Simulation summary

orthorhombic AgAu (space group Pmma) by PBEsol (remark: doubtful: two programs disagree under PBEsol) => refractive index at a wavelength of 589 nm 0.826, refractive index at a wavelength of 193 nm 1.287
trigonal Ba3As2S8 (space group P-3m1), biaxial ε_∥ = -0.75%, (0001) plane by r²SCAN => strong-absorption onset (α = 10 μm⁻¹) 3.386 eV, reflectance R at λ = 589 nm 19.36 %, refractive index at a wavelength of 589 nm 2.569, optical extinction coefficient at a wavelength of 589 nm 0.063, refractive index at a wavelength of 193 nm 2.395, optical extinction coefficient at a wavelength of 193 nm 1.760
Rh5Fe (space group P4/mmm), at 15 GPa by MACE-MPA-0 (machine-learned potential) (remark: not the ground state) => cell volume per atom 13.2 Å³/atom
tetragonal Zr2CoZn (space group P4/mmm) by PBEsol (remark: not the ground state; doubtful) => cell volume per atom 16.6 Å³/atom
ZrAg3 (space group Pm-3m) by PBEsol => cell volume per atom 18.4 Å³/atom
tetragonal Zn4NiAuGa2 (space group P4/mmm) by SevenNet-l3i5 (machine-learned potential) => ΔE_f -0.09 eV per atom
rhombohedral Na3VSSe3 (space group R3m) by PET-OMat-S+D3(BJ) (machine-learned potential) => min. optical phonon freq. at Γ (imag. as negative) 10.78 cm-1
monoclinic Sr5N2SeS (space group Cm) by HSE06 => calculated lowest direct bandgap 1.715 eV, harmonic mean of the directional hole effective masses 2.019 m_e
cubic CdSnBi2 (space group Fm-3m) by r²SCAN => cell volume per atom 28.7 Å³/atom
tetragonal Ti6CoPt (space group I4/mmm), biaxial ε_∥ = -2%, (001) plane by r²SCAN (remark: doubtful: the average over energy may be far from the value at the Fermi level itself, and can even change the other way) => near-Fermi-level density of states (DOS, window half-width ≈ 0.2 eV) 1.148 states/eV per atom
TiNiCu2 (space group P4/nmm) by EAM (force field) (remark: doubtful: it relaxed to a cell whose proportions differ from the given one's by over 8%) => cell volume per atom 13.3 Å³/atom
tetragonal Sc2Ag2Cu2CdIn (space group P-4m2) by r2SCAN+SOC => ΔE_f -0.27 eV per atom
NbNi5Mo6 (space group Immm) by HSE06 => near-Fermi-level density of states (DOS, window half-width ≈ 0.4 eV) 0.784 states/eV per atom
tetragonal CaPtPdGe2 (space group I-4m2) by PBEsol (remark: without LO-TO splitting) => highest Γ-point phonon frequency 244 cm-1
CuHg2AlSe4 (space group Cm), -1% uniaxial strain along [001] by M06-HF => calculated lowest direct bandgap 5.691 eV
monoclinic In2WO6 (space group C2/m) by r²SCAN (remark: doubtful: it includes the strain energy of another functional's geometry) => ΔE_f -1.96 eV per atom